{"formula": "the aqueous half-reaction [TiF(OH)(H2O)4]²⁺ + e⁻ ⇌ [TiF(OH)(H2O)4]⁺", "xc": "ωB97M-V/SMD//B3LYP-D4 with 12 explicit outer waters", "remark": "the method's mean absolute error on like measurements is 0.19 V; a structure keeps a stray imaginary mode", "standard electrode potential vs SHE [V]": 0.25}
{"formula": "the aqueous half-reaction [Cu(NH2OH)3(H2O)3]²⁺ + e⁻ ⇌ [Cu(NH2OH)3]⁺ + 3 H2O", "case": "ligand, in any protonation state: hydroxylamine", "xc": "ωB97M-V/C-PCM//B3LYP-D4 with no outer waters and a literature proton hydration energy", "remark": "the same calculation in ωB97M-V/SMD missed its lab check", "standard electrode potential vs SHE [V]": 0.72}
{"formula": "electrochemical reduction of [Sn(C₂O₄)(OH)₃(H₂O)]⁻(aq) to [Sn(C₂O₄)(OH)]⁻(aq) + 3 H₂O by 2 e⁻ and 2 H⁺", "case": "ligand, in any protonation state: oxalate", "xc": "r²SCAN-D4/SMD//B3LYP-D4 with no outer waters", "remark": "the same calculation in ωB97M-V/SMD missed its lab check; the method's mean absolute error on like measurements is 0.26 V", "standard electrode potential vs SHE [V]": 0.20}
{"formula": "aqueous [TiF₂(OH)₂(H₂O)₂]/[TiF₂(OH)(H₂O)₃] couple, [TiF₂(OH)₂(H₂O)₂] + H⁺ + e⁻ ⇌ [TiF₂(OH)(H₂O)₃]", "xc": "LC-ωPBE-D3(BJ)/SMD//B3LYP-D4 with no outer waters", "remark": "the same calculation in ωB97M-V/SMD missed its lab check; the method's mean absolute error on like measurements is 0.44 V", "standard electrode potential vs SHE [V]": -0.11}